r²SCAN+rVV10 gives Fm-3m ScS(100) on P63mc CdS(10-10) a shortest distance across of 2.61 Å and an interface dipole of -1.50 eV.
r²SCAN+rVV10 gives V(100) on CdTe(100) a shortest distance across of 2.62 Å and an interface dipole of 0.128 eV.
HSE06 with r²SCAN's spin-orbit shift gives a CdPSe$_3$/Bi$_2$Te$_2$Se heterobilayer a calculated upper sheet's gap of 2.37 eV.
r²SCAN+rVV10 predicts that RuO$_2$(100) on ZnGeP$_2$(110) (remark: this method failed a lab check: work of separation) has a work of separation of 1.62 J/m².
r²SCAN+rVV10 predicts that the YVO$_4$(100) (zircon structure)/Pb(111) interface (remark: this method failed a lab check: a work of adhesion's change between two substrates) has a work of separation of 0.420 J/m², a work of adhesion (at most twice the metal's surface energy) of 0.424 J/m² and a contact angle of 95.1 degrees.
HSE06 with spin–orbit coupling gives the junction between Ga$_{0.5}$In$_{0.5}$Sb and InAs (substrate: In$_{0.25}$Al$_{0.75}$Sb(001)) (remark: a layer has next to no gap) an electron barrier from the first layer into the second of -0.708 eV, a hole barrier from the first layer into the second of 0.461 eV, a calculated first layer's gap of 0.271 eV and a calculated second layer's gap of 0.0234 eV.
r²SCAN+rVV10 with HSE06 band edges predicts that P-4m2 HgCdTe2(100) [zincblende (110)] on P63/mmc Zr2N2S(0001) has a valence offset (film less substrate) of 0.780 eV and a conduction offset (film less substrate) of -0.218 eV.
r²SCAN+rVV10 predicts that the CaZrO$_3$(001) (orthorhombic perovskite structure)/Rh(001) interface has a spacing of 1.67 Å.
DFT (r2SCAN) predicts that CrGe$_2$ (#139) (no spin) has a formation energy of 0.21 eV/atom.
r²SCAN+rVV10 with HSE06 band edges predicts that Pnma SnS(100) on Pnma BaH2(001), fit 2 has a valence offset (film less substrate) of 1.27 eV and a conduction offset (film less substrate) of -1.38 eV.
r²SCAN+rVV10 predicts that Au(111) on SiO2(110) (rutile structure) has a spacing of 2.43 Å.
r²SCAN+rVV10 gives Fm-3m Ag(100) on P4/nmm NdSF(001) (remark: this method failed a lab check: work of separation) a work of separation of 0.870 J/m².